crystal, functional, remark, "log10(k′/s⁻¹), with k′ the pseudo-first-order rate constant at 100 Pa co-reactant and 200 °C", "log10(k′/s⁻¹), with k′ the pseudo-first-order rate constant at 100 Pa co-reactant and 300 °C", "log10(k′/s⁻¹), with k′ the pseudo-first-order rate constant at 100 Pa co-reactant and 400 °C"
gas-phase reaction ZrEt4 + H2S → ZrEt3(SH) + C2H6, transition-state theory on ωB97M-V//PBE0-D3(BJ), not checked against measurements; the barrier from the reactants' complex may be much higher, 0.2, 0.4, 0.6